Calculated properties

| crystal | case | theory | remark | total electron-impact ionization cross section at 12 eV [Å²] | total electron-impact ionization cross section at 15 eV [Å²] | total electron-impact ionization cross section at 20 eV [Å²] | total electron-impact ionization cross section at 30 eV [Å²] | total electron-impact ionization cross section at 50 eV [Å²] | total electron-impact ionization cross section at 70 eV [Å²] |
|---|---|---|---|---|---|---|---|---|---|
| gaseous BHMeCl | name: chloro(methyl)borane | binary-encounter-Bethe (BEB) theory on Hartree-Fock orbitals with an ωB97M-V threshold | not checked against measurements | 0.112 | 0.756 | 2.69 | 5.48 | 7.74 | 8.17 |
| gaseous BCl2(OSiMe3) | name: dichloro(trimethylsiloxy)borane | binary-encounter-Bethe (BEB) theory on Hartree-Fock orbitals with an ωB97M-V threshold | not checked against measurements | 0.281 | 1.78 | 6.36 | 13.1 | 18.8 | 20.1 |
| gaseous Ga(NCO)3 | name: tris(isocyanato)gallium | binary-encounter-Bethe (BEB) theory on Hartree-Fock orbitals with an ωB97M-V threshold | not checked against measurements | 0.0735 | 0.925 | 2.89 | 7.23 | 11.6 | 13.3 |
| gaseous IrCl2 | name: iridium dichloride | binary-encounter-Bethe (BEB) theory on Hartree-Fock orbitals with an ωB97M-V threshold | not checked against measurements; Hartree-Fock's electronic state may differ from DFT's | 0.121 | 1.23 | 3.81 | 7.32 | 10.1 | 10.7 |
| gaseous InF3(PMe3) | name: trifluoro(trimethylphosphine)indium | binary-encounter-Bethe (BEB) theory on Hartree-Fock orbitals with an ωB97M-V threshold | not checked against measurements | 0.147 | 0.548 | 3.37 | 8.76 | 14.4 | 16.2 |
| gaseous MoH6 | name: molybdenum hexahydride | binary-encounter-Bethe (BEB) theory on Hartree-Fock orbitals with an ωB97M-V threshold | not checked against measurements; Hartree-Fock's electronic state may differ from DFT's | 0.292 | 1.54 | 3.79 | 6.45 | 8.10 | 8.30 |
| gaseous CoCl(OH) | name: chloro(hydroxo)cobalt | binary-encounter-Bethe (BEB) theory on Hartree-Fock orbitals with an ωB97M-V threshold | not checked against measurements; Hartree-Fock's electronic state may differ from DFT's | 0.279 | 1.19 | 2.87 | 5.22 | 7.33 | 7.93 |
| gaseous CrF3 | name: chromium trifluoride | binary-encounter-Bethe (BEB) theory on Hartree-Fock orbitals with an ωB97M-V threshold | not checked against measurements; Hartree-Fock's electronic state may differ from DFT's | 0.00494 | 0.0605 | 0.483 | 2.17 | 4.07 | 4.96 |
| gaseous GeF3I | name: trifluoroiodogermane | binary-encounter-Bethe (BEB) theory on Hartree-Fock orbitals with an ωB97M-V threshold | not checked against measurements | 0.311 | 1.27 | 2.90 | 5.85 | 8.47 | 9.23 |
| gaseous InCl2I | name: dichloroiodoindium | binary-encounter-Bethe (BEB) theory on Hartree-Fock orbitals with an ωB97M-V threshold | not checked against measurements | 0.510 | 2.59 | 6.29 | 10.6 | 13.8 | 14.3 |
| gaseous SiHF2Br | name: bromodifluorosilane | binary-encounter-Bethe (BEB) theory on Hartree-Fock orbitals with an ωB97M-V threshold | not checked against measurements | 0.0855 | 0.877 | 2.37 | 4.98 | 7.31 | 7.96 |
| gaseous SiF3(OSiMe3) | name: trifluoro(trimethylsiloxy)silane | binary-encounter-Bethe (BEB) theory on Hartree-Fock orbitals with an ωB97M-V threshold | not checked against measurements | 0.249 | 0.946 | 3.84 | 9.44 | 14.8 | 16.5 |
| gaseous BeH2 | name: beryllium dihydride | binary-encounter-Bethe (BEB) theory on Hartree-Fock orbitals with an ωB97M-V threshold | not checked against measurements | 0.00900 | 0.540 | 1.46 | 2.47 | 2.99 | 2.95 |
| gaseous AlH2(OtBu) | name: (tert-butoxo)dihydridoaluminium | binary-encounter-Bethe (BEB) theory on Hartree-Fock orbitals with an ωB97M-V threshold | not checked against measurements | 0.303 | 1.49 | 4.93 | 10.1 | 14.3 | 15.3 |
| gaseous SiHFBrI | name: bromofluoroiodosilane | binary-encounter-Bethe (BEB) theory on Hartree-Fock orbitals with an ωB97M-V threshold | not checked against measurements | 0.576 | 2.43 | 5.39 | 9.22 | 11.9 | 12.2 |
| gaseous AsFBr2 | name: dibromofluoroarsine | binary-encounter-Bethe (BEB) theory on Hartree-Fock orbitals with an ωB97M-V threshold | not checked against measurements | 0.304 | 1.93 | 4.67 | 8.28 | 11.0 | 11.5 |